According to r²SCAN, hexagonal FeZr3Sc3Te2 (P-62m) has an electrons per atom (filled shells, Te 5s) of 1.7, a band centre from the Fermi level (filled shells, Te 5s) of -12.82 eV, an electrons per atom (filled shells, Te 5p) of 4.5 and a band centre from the Fermi level (filled shells, Te 5p) of -4.68 eV.
According to r²SCAN+rVV10, monoclinic Hg3Te2I2 (C2/c) has an electrons per atom (filled shells, I 5p) of 5.7 and a band centre from the valence band top (filled shells, I 5p) of -1.16 eV.
At the r²SCAN+rVV10 level, triclinic Li3VO4·8H2O (P1) shows an electrons per atom (filled shells, V 3d) of 2.9, a band centre from the valence band top (filled shells, V 3d) of -2.27 eV, an electrons per atom (filled shells, O 2p) of 5.0, a band centre from the valence band top (filled shells, O 2p) of -2.76 eV, an electrons per atom (filled shells, H 1s) of 0.4 and a band centre from the valence band top (filled shells, H 1s) of -6.38 eV.
According to r²SCAN+U, monoclinic CrMn2O5 (P2/c) has an electrons per atom (filled shells, Mn 3d) of 4.8, a band centre from the valence band top (filled shells, Mn 3d) of -4.53 eV, an electrons per atom (filled shells, Cr 3d) of 4.0, a band centre from the valence band top (filled shells, Cr 3d) of -2.80 eV, an electrons per atom (filled shells, O 2p) of 5.0 and a band centre from the valence band top (filled shells, O 2p) of -4.12 eV.
According to r²SCAN, Li2LaCeS4 (P2/m) has an electrons per atom (filled shells, La 5d) of 1.8, an electrons per atom (filled shells, La 4f) of 0.2, a band centre from the valence band top (filled shells, La 4f) of -2.63 eV, an electrons per atom (filled shells, Ce 5d) of 1.7, an electrons per atom (filled shells, Ce 4f) of 1.2 and a band centre from the valence band top (filled shells, Ce 4f) of -0.34 eV.
According to r²SCAN+rVV10, orthorhombic BiLi2Fr (Pmmn) has an electrons per atom (filled shells, Bi 6s) of 1.8, a band centre from the valence band top (filled shells, Bi 6s) of -9.84 eV, an electrons per atom (filled shells, Bi 6p) of 4.8 and a band centre from the valence band top (filled shells, Bi 6p) of -1.18 eV.
According to r²SCAN+rVV10, La2Cl3 (C2/m) has an electrons per atom (filled shells, La 5d) of 1.8, a band centre from the valence band top (filled shells, La 5d) of -2.62 eV, an electrons per atom (filled shells, La 4f) of 0.1, a band centre from the valence band top (filled shells, La 4f) of -3.21 eV, an electrons per atom (filled shells, Cl 3p) of 5.3 and a band centre from the valence band top (filled shells, Cl 3p) of -5.87 eV.
According to r²SCAN+rVV10, trigonal PuNp2Rb3Te6 (P-31m) has an electrons per atom (filled shells, Rb 4p) of 6.0, a band centre from the valence band top (filled shells, Rb 4p) of -11.74 eV, an electrons per atom (filled shells, Np 6d) of 1.9, an electrons per atom (filled shells, Np 5f) of 4.2, a band centre from the valence band top (filled shells, Np 5f) of -0.57 eV and an electrons per atom (filled shells, Pu 6d) of 2.1.
At the r²SCAN level, tetragonal Ga2Ce5Ge (I4/mcm) shows an electrons per atom (filled shells, Ce 5d) of 2.3, a band centre from the Fermi level (filled shells, Ce 5d) of -1.53 eV, an electrons per atom (filled shells, Ce 4f) of 1.1, a band centre from the Fermi level (filled shells, Ce 4f) of -0.40 eV, an electrons per atom (filled shells, Ga 4s) of 1.1 and a band centre from the Fermi level (filled shells, Ga 4s) of -5.90 eV.
At the r²SCAN+rVV10 level, trigonal VNiTe (P-3m1) shows an electrons per atom (filled shells, Te 5p) of 4.4 and a band centre from the Fermi level (filled shells, Te 5p) of -4.31 eV.
At the r²SCAN level, SrCaCuSi3 (Fmmm) shows an electrons per atom (filled shells, Cu 3d) of 9.8, a band centre from the Fermi level (filled shells, Cu 3d) of -3.46 eV, an electrons per atom (filled shells, Si 3p) of 3.5 and a band centre from the Fermi level (filled shells, Si 3p) of -2.91 eV.
At the r²SCAN level, NiPtGe2 (Pmc21) shows an electrons per atom (filled shells, Ge 4p) of 2.8 and a band centre from the Fermi level (filled shells, Ge 4p) of -4.44 eV.
At the r²SCAN level, MgTiRhZn (P4mm) shows an electrons per atom (filled shells, Ti 3d) of 3.0, a band centre from the Fermi level (filled shells, Ti 3d) of -2.16 eV, an electrons per atom (filled shells, Rh 4d) of 8.5, a band centre from the Fermi level (filled shells, Rh 4d) of -3.07 eV, an electrons per atom (filled shells, Zn 3d) of 10 and a band centre from the Fermi level (filled shells, Zn 3d) of -7.39 eV.
According to r²SCAN, monoclinic KYN4H8 (C2/c) has an electrons per atom (filled shells, H 1s) of 0.4 and a band centre from the valence band top (filled shells, H 1s) of -5.53 eV.
According to r²SCAN+rVV10, triclinic C9H11AlO2Se (P-1) has an electrons per atom (filled shells, Al 3p) of 1.0, a band centre from the valence band top (filled shells, Al 3p) of -4.79 eV, an electrons per atom (filled shells, H 1s) of 0.8, a band centre from the valence band top (filled shells, H 1s) of -5.48 eV, an electrons per atom (filled shells, C 2p) of 2.9 and a band centre from the valence band top (filled shells, C 2p) of -3.85 eV.
According to r²SCAN, Y5Sb3F (P63/mcm) has an electrons per atom (filled shells, F 2p) of 5.6 and a band centre from the Fermi level (filled shells, F 2p) of -7.86 eV.
At the r²SCAN+rVV10 level, monoclinic GdSr3Sb3 (Cc) shows an electrons per atom (filled shells, Gd 5d) of 1.9, an electrons per atom (filled shells, Gd 4f) of 7.1, a band centre from the valence band top (filled shells, Gd 4f) of -5.86 eV, an electrons per atom (filled shells, Sb 5s) of 1.7, a band centre from the valence band top (filled shells, Sb 5s) of -8.53 eV and an electrons per atom (filled shells, Sb 5p) of 4.6.
According to r²SCAN, tetragonal Al4IrSrSi2 (P4/mmm) has an electrons per atom (filled shells, Ir 5d) of 8.3, a band centre from the Fermi level (filled shells, Ir 5d) of -3.47 eV, an electrons per atom (filled shells, Al 3p) of 2.1, a band centre from the Fermi level (filled shells, Al 3p) of -4.17 eV, an electrons per atom (filled shells, Si 3p) of 3.3 and a band centre from the Fermi level (filled shells, Si 3p) of -3.46 eV.
At the r²SCAN level, cubic barium samarium niobate (Fm-3m) shows an electrons per atom (filled shells, O 2p) of 5.0 and a band centre from the valence band top (filled shells, O 2p) of -1.59 eV.
According to r²SCAN, Sc2RhCuAl4 (Amm2) has an electrons per atom (filled shells, Sc 3d) of 1.8, a band centre from the Fermi level (filled shells, Sc 3d) of -1.88 eV, an electrons per atom (filled shells, Rh 4d) of 8.5, a band centre from the Fermi level (filled shells, Rh 4d) of -3.01 eV, an electrons per atom (filled shells, Cu 3d) of 9.7 and a band centre from the Fermi level (filled shells, Cu 3d) of -3.89 eV.
At the r²SCAN+rVV10 level, trigonal ReNaKCl6 (P-31c) shows an electrons per atom (filled shells, K 3p) of 6.0, a band centre from the valence band top (filled shells, K 3p) of -12.37 eV, an electrons per atom (filled shells, Re 5d) of 4.9, a band centre from the valence band top (filled shells, Re 5d) of -2.97 eV, an electrons per atom (filled shells, Cl 3p) of 5.5 and a band centre from the valence band top (filled shells, Cl 3p) of -2.67 eV.
At the r²SCAN level, cubic RuV15 (Pm-3m) shows an electrons per atom (filled shells, V 3d) of 4.0, a band centre from the Fermi level (filled shells, V 3d) of -1.41 eV, an electrons per atom (filled shells, Ru 4d) of 7.3 and a band centre from the Fermi level (filled shells, Ru 4d) of -3.08 eV.
According to r²SCAN+U, triclinic PuCd3O6 (P-1) has an electrons per atom (filled shells, O 2p) of 4.9 and a band centre from the valence band top (filled shells, O 2p) of -2.43 eV.
At the r²SCAN level, Y6MgCu2 (Immm) shows an electrons per atom (filled shells, Y 4d) of 2.1, a band centre from the Fermi level (filled shells, Y 4d) of -1.15 eV, an electrons per atom (filled shells, Cu 3d) of 9.7 and a band centre from the Fermi level (filled shells, Cu 3d) of -3.37 eV.
According to r²SCAN, Pd3Au4Bi (I4/mmm) has an electrons per atom (filled shells, Pd 4d) of 9.4, a band centre from the Fermi level (filled shells, Pd 4d) of -2.25 eV, an electrons per atom (filled shells, Au 5d) of 9.7, a band centre from the Fermi level (filled shells, Au 5d) of -4.19 eV, an electrons per atom (filled shells, Bi 6s) of 1.9 and a band centre from the Fermi level (filled shells, Bi 6s) of -10.95 eV.
According to r²SCAN, rhombohedral Cu3SrSe3 (R-3) has an electrons per atom (filled shells, Cu 3d) of 9.7, a band centre from the Fermi level (filled shells, Cu 3d) of -2.11 eV, an electrons per atom (filled shells, Se 4p) of 5.0 and a band centre from the Fermi level (filled shells, Se 4p) of -3.31 eV.
According to r²SCAN+rVV10, monoclinic Sn2ZnF6 (C2/m) has an electrons per atom (filled shells, F 2p) of 5.6 and a band centre from the valence band top (filled shells, F 2p) of -3.81 eV.
According to r²SCAN, monoclinic Ca2SrF7 (Cm) has an electrons per atom (filled shells, F 2p) of 5.7 and a band centre from the valence band top (filled shells, F 2p) of -1.28 eV.
At the r²SCAN level, orthorhombic Zn8Ir2Ni (Immm) shows an electrons per atom (filled shells, Ni 3d) of 9.1, a band centre from the Fermi level (filled shells, Ni 3d) of -1.83 eV, an electrons per atom (filled shells, Ir 5d) of 8.7, a band centre from the Fermi level (filled shells, Ir 5d) of -2.57 eV, an electrons per atom (filled shells, Zn 3d) of 10 and a band centre from the Fermi level (filled shells, Zn 3d) of -7.49 eV.
According to r²SCAN+rVV10, NaPb2InCl6 (R3) has an electrons per atom (filled shells, Pb 6s) of 1.9, a band centre from the valence band top (filled shells, Pb 6s) of -6.74 eV, an electrons per atom (filled shells, Pb 6p) of 1.3, an electrons per atom (filled shells, In 5s) of 1.9, a band centre from the valence band top (filled shells, In 5s) of -1.91 eV and an electrons per atom (filled shells, In 5p) of 0.8.
According to r²SCAN, orthorhombic SnGa4In3 (Pmmn) has an electrons per atom (filled shells, Ga 4p) of 2.0, a band centre from the Fermi level (filled shells, Ga 4p) of -3.80 eV, an electrons per atom (filled shells, Sn 5s) of 1.6, a band centre from the Fermi level (filled shells, Sn 5s) of -6.27 eV, an electrons per atom (filled shells, Sn 5p) of 2.1 and a band centre from the Fermi level (filled shells, Sn 5p) of -3.32 eV.
At the r²SCAN level, monoclinic Pd3Y2Si2 (C2/m) shows an electrons per atom (filled shells, Y 4d) of 2.1, a band centre from the Fermi level (filled shells, Y 4d) of -2.37 eV, an electrons per atom (filled shells, Pd 4d) of 9.2, a band centre from the Fermi level (filled shells, Pd 4d) of -3.59 eV, an electrons per atom (filled shells, Si 3p) of 3.0 and a band centre from the Fermi level (filled shells, Si 3p) of -3.25 eV.